Ti2Ag (I4/mmm), (001) surface, 5.9 Å film by LDA (VWN) => calculated energy band gap 0.00 eV
orthorhombic GaMn2B (No. 31) by SevenNet-l3i5 (machine-learned potential) => frequency of the lowest Γ-point optical mode (negative values denote imaginary frequencies) 74.79 1/cm
monoclinic MoSeTe (No. 8) by r2SCAN+rVV10 => calculated energy band gap 0.79 eV
ferroelectric NbLiO3(11-20) surface (No. 161), thickness t = 5.2 Å by r2SCAN => EA 3.27 eV; vs experimental value: NbLiO3 (R3c): electron affinity = 1.5 eV
tetragonal Sr4Pd8As4BiSbP2 (No. 107) by MACE-MPA-0 (machine-learned potential) => V/N 21.0 Å3/atom
hexagonal SiC (No. 194), point defect Si_C^{0}, periodic cell with 36 atoms by PBEsol => electronic density of states near the Fermi level (within about 0.4 eV) 0.119 states/eV per atom
monoclinic ZrGeSi4N8 (No. 6) by PBE => effective mass of electrons 0.69 m₀
monoclinic Hf3WS5Se3 (No. 6) by r2SCAN => electronic density of states near the Fermi level (within about 0.4 eV) 0.296 states/eV per atom